Within r2SCAN+rVV10, the (310) Al1 Cu4 Te5 surface (I-4) is found to have a surface energy of 0.55 J/m². Within r2SCAN+U, Fe10 Mn4 O21 (C2/c) is found to have a density of 5.20 g/cm³ and an energy above competing phases of 24 meV/atom. Within r2SCAN+rVV10, Fe2 Mg1 Ni2 Se7 Sn2 (Immm) is found to have a density of 5.65 g/cm³, a cohesive energy of 3.87 eV/atom and a states at Fermi level of 0.52 per eV per atom. Nb1 O5 Ti2 (P4/mmm) was studied in r2SCAN+U (remark: the magnetic order is undecided), where its net magnetic moment equals 0.12 μB per atom. Ga3 Mn1 O6 (P-1) was studied in r2SCAN+U, where its volume equals 10.7 Å³ per atom. Within r2SCAN meta-GGA, the (11-20) Co4 Fe5 Sn1 surface (R-3m) is found to have a work function of 4.75 eV. K2 Nb4 O11 (C2/c) was studied in r2SCAN meta-GGA, where its net magnetic moment equals 0.00 μB per atom. Within r2SCAN meta-GGA, Cu1 F4 Sr1 (Pnma) is found to have a formation energy of -3.03 eV per atom. O24 Sb7 Y9 (R3m) was studied in r2SCAN meta-GGA, where its shear modulus equals 47 GPa and its Young's modulus equals 119 GPa. the (001) tetragonal scheelite BiVO<sub>4</sub> surface (I4<sub>1</sub>/a) was studied in r2SCAN meta-GGA, where its surface energy equals 0.43 J/m². Within r2SCAN+rVV10, MgMnGeTe3 (Pmn21) is found to have a density of 5.36 g/cm³, an energy above competing phases of 56 meV/atom and a cohesive energy of 3.31 eV/atom. Ge1 Mn2 Si1 Th1 (I4mm) was studied in r2SCAN meta-GGA, where its volume equals 18.2 Å³ per atom. Cu6 Pd1 Pt3 (P2<sub>1</sub>/m) was studied in r2SCAN+DMFT at 600 K with a fixed double counting, paramagnetic, where its paramagnet's gap by DMFT equals 0.0 eV and its mass enhancement by DMFT equals 1.00. Ca1 Ni1 O4 Sc1 (C2/c) was studied in r2SCAN+U (remark: the magnetic order is undecided), where its net magnetic moment equals 0.00 μB per atom. Cl6 Cu2 Ni1 (C2/m) was studied in r2SCAN+U, where its volume equals 21.1 Å³ per atom. Pd1 V4 (I4/m) (double counting: fixed, bands: pbesol, kelvin: 600) was studied in PBEsol+DMFT at 600 K with a fixed double counting, paramagnetic, where its paramagnet's gap by DMFT equals 0.0 eV, its mass enhancement by DMFT equals 1.28, its electronic heat capacity coefficient γ by DMFT, per formula unit equals 17.8 mJ/(mol K²), its paramagnet's largest lasting local moment along one axis by DMFT equals 0.26 μB and its largest instantaneous local moment along one axis by DMFT equals 1.90 μB. Within r2SCAN meta-GGA, SrGa2GeN4 (Cc) is found to have a density of 5.68 g/cm³, an energy above competing phases of 56 meV/atom and a cohesive energy of 4.45 eV/atom. ErFe4Ge2 (P42/mnm) was studied in r2SCAN meta-GGA, where its formation energy equals -0.28 eV per atom. Within r2SCAN meta-GGA, Mn1 Pd2 Pt2 (C2/m) is found to have a density of 14.58 g/cm³, an energy above competing phases of 42 meV/atom, a cohesive energy of 4.90 eV/atom and a states at Fermi level of 0.85 per eV per atom. Ba2SrAl2N4 (C2/c) was studied in r2SCAN meta-GGA, where its density equals 5.27 g/cm³, its energy above competing phases equals 65 meV/atom and its cohesive energy equals 4.67 eV/atom. Within r2SCAN+rVV10, MoMn3As3 (Cmcm) is found to have a density of 7.19 g/cm³, an energy above competing phases of 64 meV/atom, a cohesive energy of 3.99 eV/atom and a states at Fermi level of 0.44 per eV per atom. Within r2SCAN meta-GGA, Cr1 P1 Ru1 (Pnma) is found to have a density of 7.63 g/cm³, an energy above competing phases of -143 meV/atom and a cohesive energy of 5.02 eV/atom. Within r2SCAN meta-GGA, Ca3TiN3 (Cmcm) is found to have a volume of 16.5 Å³ per atom. Within r2SCAN meta-GGA, In5 Si2 (P2<sub>1</sub>/m) is found to have a net magnetic moment of 0.00 μB per atom. Within GGA-PBEsol, Be3 Co4 Rh5 (P4/mmm) is found to have a density of 9.71 g/cm³, an energy above competing phases of 62 meV/atom and a states at Fermi level of 0.89 per eV per atom. Within r2SCAN meta-GGA, CoPdZn2 (P4/mmm) is found to have a largest atomic moment of 1.65 μB, a magnetisation of 0.34 T, a size of the spin polarisation at Fermi level of 16 % and a lead of parallel spins over the best other order of 31 meV per magnetic atom. Ba2SrWO6 (Fm-3m) was studied in AFQMC on cohesion (with the RPA's size correction), where its cohesive energy by AFQMC equals 6.05 eV per atom and its share of the cohesive energy that comes from correlation equals 41 %. Within r2SCAN meta-GGA, W3O5 (Pnnm) is found to have a density of 10.51 g/cm³, an energy above competing phases of 79 meV/atom and a cohesive energy of 6.66 eV/atom. Cu8 Sc1 Ti4 Zn3 (Pm-3m) was studied in GGA-PBEsol, where its volume equals 13.5 Å³ per atom. Within r2SCAN meta-GGA, the (231) B6 Co6 Cr1 Mn4 V1 surface (Amm2) is found to have a surface energy of 2.78 J/m². Ir3 O5 (Pmn2<sub>1</sub>) was studied in r2SCAN meta-GGA, where its formation energy equals -0.84 eV per atom. Bi2 Mn1 O6 (P312) was studied in r2SCAN meta-GGA, where its shear modulus equals 58 GPa and its Young's modulus equals 153 GPa.